DFT results

Crystal, Symmetry, Case, Theory, Remark, Result
F adatom on Rh(111) precovered with 13.9 F atoms per nm², -, periodic surface cell of 1.01 square nanometres, optB88-vdW//rev-vdW-DF2, the same calculation in rev-vdW-DF2 missed its lab check on clean surfaces, adsorption energy (negative if bound) -1.90 eV; change in adsorption energy from the clean surface (positive if weaker) 1.84 eV
"layer of I adatoms on Si-terminated RhSi (011) (MnP-type, axes b < a < c)", -, periodic surface cell of 1.58 square nanometres, optB88-vdW//rev-vdW-DF2, not checked against measurements, "mean formation energy per adsorbate (0.6 per nm², against I2(g)) -1.44 eV; mean formation energy per adsorbate (2.5 per nm², against I2(g)) -1.47 eV; mean formation energy per adsorbate (3.8 per nm², against I2(g)) -1.50 eV; mean formation energy per adsorbate (5.1 per nm², against I2(g)) -1.48 eV; mean formation energy per adsorbate (6.3 per nm², against I2(g)) -1.40 eV; mean formation energy per adsorbate (7.6 per nm², against I2(g)) -1.33 eV"
"Al0.67Sc0.33N:B (16.7 cat%), layered hexagonal structure with the layers fixed flat", -, "εxx = εyy = 0% referred to the wurtzite phase's (0001) plane, one SQS realization, Al24Sc16B8N48", r2SCAN+rVV10, -, volume per cation site 21.20 Å³; c/a ratio 1.469; mean in-plane stress (positive if tensile) -9.4 GPa
free pair of neutral titanium and osmium atoms, -, "most stable electronic state found, E = 0 for the dissociated atoms", scalar-relativistic Hartree-Fock, "not checked against measurements; lacks spin-orbit coupling, which matters here", interaction energy (1.6 Å apart) 6.980 eV; interaction energy (1.8 Å apart) 3.359 eV
"reaction Hf(OH)3-OHf(OH)3 + CH3COOH (aq, Hf-O cleavage, HfO2 cluster model)", -, "microsolvated by 3 extra waters, 1 mol/L etchant, metal binds the entering ligand first", B3LYP-D4/C-PCM, "this method missed its lab check; the metal has fewer neighbors than in many solids, so may react far more easily than its film; the metal may hold too few waters; ωB97M-V's barriers on metals are below measured ones; forms with a further bridge, which can be much lower, were left out", Gibbs energy rise at 25 °C (between the two points that set ωB97M-V's barrier) 45.5 kJ/mol
"amorphous MoO3 slab with a surface OH density of 4.1 per nm², modeling the native oxide on molybdenum", -, "reaction O-[C6H11]* + HfCl4 → O-HfCl3* + [C6H11]Cl at a full inhibitor layer of 3-hexyne (bound by hexyne + H* → C6H11*; 2.7 per nm²), less one molecule per cell,, 1.46 nm² periodic slab model", r2SCAN+rVV10, not checked against measurements; one patch of a glass that a learned potential made, reaction energy (from the separated reactants to the adsorbed products) 0.20 eV; reaction energy (from the separated reactants to the separated products) 0.74 eV
cubic Al2Lu, Fd-3m, N in an interstitial position, RPBE + defect scattering theory, not checked against measurements, residual resistivity in the dilute limit 23.5 μΩ cm per at.%
gas-phase dissociative electron attachment e⁻ + AlMe2(iBu) → AlMe2 + iBu⁻, -, -, B2GP-PLYP-D3(BJ)//ωB97X-D3(BJ), not checked against measurements, thermochemical threshold energy at 0 K 3.31 eV
A15 BiNb3, -, DFT-r2SCAN optimised crystal structure, r2SCAN with spin–orbit coupling, -, product ρλ of resistivity and mean free path (constant mean free path) 38.2 ×10⁻¹⁶ Ω m²
reaction 3 MoI4(g) + 7 SiHCl3(g) + H2(g) → Mo3Si(s) + 6 SiCl2I2(g) + 9 HCl(g), -, -, RPBE//rev-vdW-DF2, "this method missed its lab check, putting depositions too far uphill", electronic reaction energy 2.16 eV; reaction free energy with each gas at 1 bar (200 °C) -0.14 eV; reaction free energy with each gas at 1 bar (300 °C) -0.59 eV; reaction free energy with each gas at 1 bar (400 °C) -1.04 eV
free pair of neutral hafnium and lead atoms, -, "lowest-lying state found, central collision (b = 0), energy in the centre-of-mass frame", scalar-relativistic ωB97M-V, not checked against measurements, distance of closest approach (at 300 eV) 1.026 Å; distance of closest approach (at 1000 eV) 0.780 Å; distance of closest approach (at 3000 eV) 0.589 Å
the gas-phase reaction Sn(iPr)(NMe2)3 + H2O → Sn(iPr)(NMe2)2(OH) + HNMe2, -, -, PBE0-D3(BJ), not checked against measurements; the reactants first form a complex; the barrier from the reactants' complex may be much higher, "activation enthalpy at 298 K (one step, from separated reactants) -5.7 kJ/mol; activation entropy at 298 K and 1 bar (one step, from separated reactants) -162 J/(mol K)"
amorphous In2O3, -, "O atom (neighbours In at 2.14 Å (which has 6 O), In at 2.21 Å (6 O), In at 2.31 Å (6 O), In at 2.31 Å (6 O)), defect-free, quenched sample 3, 1 eV broadening, energy scale calibrated to ZnO's measured peak", r2SCAN with half a core hole, not checked against measurements; a learned potential made the glass, peak cross-section of the O K-edge absorption (1st of 3 peaks) 1.12 Mb; peak cross-section of the O K-edge absorption (2nd of 3 peaks) 1.14 Mb; peak cross-section of the O K-edge absorption (3rd of 3 peaks) 0.54 Mb
amorphous HfO2 with 6.7 OH per 100 Å² of surface, -, "reaction [C5H7O2]* + Hf(NEtMe)4 → NEtMe* + [C5H7O2]Hf(NEtMe)3* (Hf(NEtMe)4 = tetrakis(ethylmethylamido)hafnium) at a full inhibitor layer of acetylacetone (enol) (bound by Hacac + OH* → C5H7O2* + H2O; 3.3 per nm²), 1.19 nm² periodic slab model", HSE06-D3(BJ)//r2SCAN+rVV10, not checked against measurements; a higher saddle may lie on the way; an unconfirmed saddle; one patch of a glass that a learned potential made, transition-state energy (relative to the separated reactants) 1.83 eV
NH3 adsorbed on Hf/N-terminated HfN(100), -, periodic surface cell of 1.03 square nanometres, rev-vdW-DF2, the program warned about an electronic state, work function (6.8 per nm²) 2.60 eV; mean Bader charge per adsorbate (6.8 per nm²) -0.18 e; work function (7.8 per nm²) 2.53 eV; mean Bader charge per adsorbate (7.8 per nm²) -0.18 e; work function (8.8 per nm²) 2.58 eV; mean Bader charge per adsorbate (8.8 per nm²) -0.17 e
"methylated amorphous SiO2 (a model of SiOCH), with 2.8 Si-CH3 and 1.4 OH per nm²", -, "p-toluidine adsorbed, 1.45 nm² cell, gas at 10 Pa", transition-state theory on rev-vdW-DF2//r2SCAN+rVV10, not checked against measurements; one patch of a glass that a learned potential made; the slab may have a lower form, "log10 of the equilibrium fractional coverage by the intact molecule, ignoring reactions (250 °C) -5.4"
process MoSCl2(g) + e⁻ → MoCl2(g) + S⁺(g) + 2e⁻, -, -, PBE0-D3(BJ)//ωB97X-D3(BJ), not checked against measurements, thermochemical threshold energy at 0 K 14.92 eV
"amorphous multicomponent oxide with In, Ga and Zn cations in a mole ratio of 4:2:3", -, "H atom (neighbours Ga at 1.60 Å (which has 3 O), Zn at 2.04 Å (3 O); nearest O at 2.65 and 2.77 Å) at an O vacancy holding one H (charge -1; as H on metal; the missing O was bonded to 1 In, 1 Ga and 2 Zn; nearest metals Ga at 1.7 Å, Zn at 2.1 Å, In at 2.5 Å, Zn at 2.9 Å and Zn at 3.5 Å)", DFT-r2SCAN, "such values missed their lab check, which had only other elements; a learned potential made the glass; it may ionize in a larger cell; metals trap two of the electrons, and in HSE06 such forms are almost never as stable as charge +1", quadrupole coupling C_Q of ²H 0.066 MHz; field-gradient asymmetry η 0.19
sandwich of non-crystalline SiO2 between molybdenum (110) slabs enriched in oxygen by 1.8 atoms per nm², -, O atom (bonded to 1 Si at 1.65 Å and 3 Mo at 2.17 to 2.44 Å; 1.5 Å into the amorphous SiO2 from the electrode's outer plane) in a stack, r2SCAN ΔSCF, "atoms' shifts narrowly missed their lab check; one small model of the interface; the stack has a lower, rebuilt form; the shift's zero is unsure by a few tenths of an eV", core-level O 1s binding-energy shift (relative to the mean line 3 to 5.5 Å from the metal in the amorphous SiO2) -0.75 eV
cubic AlIr, Pm-3m, interstitial Al, DFT-r2SCAN, not checked against measurements; a lower path may exist, migration volume 0.1 Å³; Vineyard attempt frequency 3.6 THz; magnitude of the saddle's imaginary frequency 1.7 THz
amorphous In-Ga-Zn oxide (In:Ga:Zn = 1:1:4), -, "O atom (bonded to 1 In, 1 Ga and 2 Zn; 2.99 Å from the defect) at an O vacancy holding one H (charge -1; as H on metal; the missing O was bonded to 1 In, 1 Ga and 1 Zn; nearest metals Ga at 2.0 Å, In at 2.1 Å, Zn at 2.4 Å, In at 3.2 Å and Zn at 3.5 Å)", LAK on r2SCAN geometries, "such values missed their lab check; a learned potential made the glass; it may ionize in a larger cell; metals trap two of the electrons, and in HSE06 such forms are almost never as stable as charge +1", quadrupole coupling C_Q of ¹⁷O -1.85 MHz
gas-phase dissociative ionization e⁻ + Sn(O)Me → SnMe + O⁺ + 2 e⁻, -, -, B2GP-PLYP-D3(BJ)//ωB97X-D3(BJ), not checked against measurements, thermochemical threshold energy at 0 K 17.14 eV
Sb_Ga in free-standing monolayer GaSe, -, -, r2SCAN+rVV10, "a lower bound, as the guest's own compounds aren't counted; not checked against measurements", "formation energy when neutral (Ga-rich, with Sb from solid Sb) 2.56 eV; formation energy when neutral (Se-rich, with Sb from solid Sb) 1.30 eV"
B-Ta2O5, C2/c, "Sn on Ta's site, with the pure elements as reservoirs", rev-vdW-DF2 with HSE06 band edges, not checked against measurements, formation energy with Fermi level in mid gap 5.25 eV; most stable charge with Fermi level in mid gap -1 e